First-principles data

| formula | space group | theory | result |
|---|---|---|---|
| Mn2CoSi | #47 | DFT (r2SCAN) | nearest neighbours (Mn–Co) 2.48 Å; nearest neighbours (Mn–Si) 2.48 Å |
| CuAl2AsSe2 | #119 | DFT (r2SCAN) | hole mass (in the ab plane) 0.76 m_e; hole mass (along c) 1.3 m_e |
| La2Ir3Al9 | #15 | DFT (r2SCAN) | mean Bader basin volume (La) 20.9 Å³; mean Bader basin volume (Ir) 37.5 Å³; mean Bader basin volume (Al) 10.0 Å³ |
| Ba2Ca2P2S | I4/mmm | r²SCAN+rVV10 | electron density of states mass 0.43 m_e; effective density of conduction states at 300 K 7.2e+18 per cm³; distance to the next conduction band 0.87 eV; hole mass 0.78 m_e; hole density of states mass 2.2 m_e; effective density of valence states at 300 K 8.3e+19 per cm³ |
| LaPtGa2 | #63 | DFT (r2SCAN) | elastic constant (C44) 47.2 GPa; elastic constant (C55) 17.1 GPa; elastic constant (C66) 43.9 GPa |
| C3H12CuN2O9S | #2 | r²SCAN+rVV10 | other spins edge below the valence band top 0.56 eV; other spins edge above the conduction band bottom 2.47 eV |
| Sc5Sn2As | #140 | DFT (r2SCAN) | electrons per atom (filled shells, Sc 3d) 1.9; band centre from the Fermi level (filled shells, Sc 3d) -1.52 eV; electrons per atom (filled shells, Sn 5s) 1.4; band centre from the Fermi level (filled shells, Sn 5s) -7.91 eV; electrons per atom (filled shells, Sn 5p) 3.3; band centre from the Fermi level (filled shells, Sn 5p) -2.61 eV |
| LiMg2ReH6 | #166 | DFT (r2SCAN) | energy of formation -0.3 eV/atom |